Calculated properties

## Ge₂S₅SbSc [P3m1]
rev-vdW-DF2 results
remark: doubtful
me*: 0.77 mₑ

## I₆K₄Pb [Pbam]
GGA-PBE results
remark: doubtful: it includes the strain energy of another functional's geometry
formation energy: -1.35 eV/atom

## HfMoN₂ [P-6m2], -1% uniaxial strain along [1-100]
MACE-MPA-0 (machine-learned potential) results
strain-induced change in total energy: 1.155 meV atom⁻¹
uniaxial stress (tension positive): -3.413 GPa

## AsInNSb [P3m1]
GGA-PBEsol results
remark: without LO-TO splitting
highest Γ-point phonon frequency: 449 cm-1

## Pd2AgAu [Fm-3m]
PET-OMat-S (machine-learned potential) results
C11: 130.5 GPa
C12: 131.0 GPa
C44: 79.80 GPa

## Ba₂Ge₄Ni₅ [C2/m], +1.6% biaxial strain in the (010) plane, other dimensions held
PET-OMat-S (machine-learned potential) results
strain-induced change in total energy: 4.728 meV atom⁻¹
mean in-plane normal stress in the tension-positive convention: 2.109 GPa

## BaCoF₄ [Cmc2₁], +1% biaxial strain in the (001) plane, other dimensions held
MACE-MPA-0 (machine-learned potential) results
strain-induced change in total energy: 1.155 meV atom⁻¹
mean in-plane normal stress in the tension-positive convention: 1.115 GPa

## BiScO₃ (bismuth scandate) [R3c]
GGA-PBE results
lowest optical-branch frequency at the BZ center (negative for an imaginary mode): 72.25 cm-1

## AgBr, sheet
HSE results
electron affinity (EA): 4.20 eV

## CoCuTi₂ [P4/mmm], +2% uniaxial strain along [100], other dimensions held
EAM (force field) results
strain-induced change in total energy: 3.620 meV atom⁻¹
uniaxial stress (tension positive): 3.923 GPa

## V3PdCu3Zn [P4mm]
GGA-PBEsol results
formation energy: -0.04 eV/atom

## AgTi₂ [I4/mmm]
GGA-PBEsol results
electronic DOS in a window of about ±0.2 eV centered on the Fermi energy: 0.702 states/eV per atom
mean Fermi velocity ⟨vF⟩: 3.381 10⁵ m/s

## antiperovskite InNSc₃ [Pm-3m], -1% biaxial strain in the (001) plane
GGA-PBE results
electronic DOS in a window of about ±0.2 eV centered on the Fermi energy: 0.486 states/eV per atom
strain-induced change in total energy: 2.726 meV atom⁻¹
mean in-plane normal stress in the tension-positive convention: -2.496 GPa

## MnSeTe₃Zn₃ [Amm2], at 4 GPa
GGA-PBEsol results
unit-cell parameter a: 4.180 Å
lattice constant b: 8.221 Å
lattice parameter c: 11.75 Å
ρ: 5.863 g/cc
average nearest-neighbor distance ⟨dNN⟩: 2.490 Å

## AsBaMnP [I4/mmm]
SevenNet-0 (machine-learned potential) results
formation energy: -0.75 eV/atom

## CGe₂TaZr₂ [P3m1]
GGA-PBE results
electronic DOS in a window of about ±0.2 eV centered on the Fermi energy: 0.725 states/eV per atom

## Br₈CdLi₃Na₃ [C2/m], -1.5% biaxial strain in the (100) plane
PW91 results
me*: 0.39 mₑ

## LaY4As5 [R-3m]
GGA-PBE results
electronic DOS in a window of about ±0.2 eV centered on the Fermi energy: 0.118 states/eV per atom

## LaLuO₃ (lanthanum lutetium oxide) [P3m1], +1.6% uniaxial strain along [0001], other dimensions held
GGA-PBE results
lowest optical-branch frequency at the BZ center (negative for an imaginary mode): 90.76 cm-1
average high-frequency dielectric constant: 4.475

## rock-salt VO [Fm-3m]
r²SCAN results
remark: not the ground state; doubtful; without LO-TO splitting
highest Γ-point phonon frequency: 312 cm-1

## Hf₂O₈TiZr [P-42m], +2.4% biaxial strain in the (001) plane, other dimensions held
MACE-MPA-0 (machine-learned potential) results
strain-induced change in total energy: 19.99 meV atom⁻¹
mean in-plane normal stress in the tension-positive convention: 11.34 GPa

## Cs2Au2Br3Cl3 [Fmm2]
PBE+D3(BJ) results
calculated band-gap energy: 0.36 eV

## LiNaO₆Ta₂ [R3]
MACE-MPA-0 (machine-learned potential) results
polycrystalline shear modulus in the Voigt-Reuss-Hill approximation: 36.36 GPa
Hill Young's modulus EH: 93.16 GPa
C11: 200.6 GPa
C12: 90.24 GPa
C13: 18.80 GPa
C33: 80.05 GPa

## TiPtSi [Pnma], +3% biaxial strain in the (001) plane
GGA-PBEsol results
strain-induced change in total energy: 26.58 meV atom⁻¹
mean in-plane normal stress in the tension-positive convention: 9.506 GPa

## RuCuAl2 [Cmme]
GGA-PBE results
unit-cell parameter a: 5.107 Å
lattice constant b: 8.215 Å
lattice parameter c: 5.162 Å
ρ: 6.704 g/cc
average nearest-neighbor distance ⟨dNN⟩: 2.560 Å
d_min(Ru–first shell): 2.567 Å

## hcp In [P63/mmc], started as hcp
PW91 results
remark: doubtful: it includes the strain energy of another functional's geometry
energy relative to bcc: -2.87 meV atom⁻¹

## Sc3In2N5 [R-3m], +3% biaxial strain in the (0001) plane
GGA-PBEsol results
calculated Eg (direct): 2.011 eV

## tetragonal rutile vanadium dioxide, +2.25% shear strain between [001] and [110]
LDA results
electronic DOS in a window of about ±0.2 eV centered on the Fermi energy: 0.620 states/eV per atom
spin polarization P close to the Fermi level: 64.46 %
maximum local spin moment: 0.756 μ_B

## In₄SSeTe₂ [P3m1], -4.5% biaxial strain in the (0001) plane
LDA results
calculated Eg (direct): 0.242 eV

## Cs₂O₃Pb [Cmc2₁], +1% uniaxial strain along [001]
GGA-PBE results
strain-induced change in total energy: 0.474 meV atom⁻¹
uniaxial stress (tension positive): 0.722 GPa

## antarcticite (CaCl₂H₁₂O₆)
LAK results
me*: 0.45 mₑ

## Pt₃Se₅Te [Cm], -0.8% biaxial strain in the (010) plane
PBE+D3(BJ) results
V/N: 20.3 Å^3/atom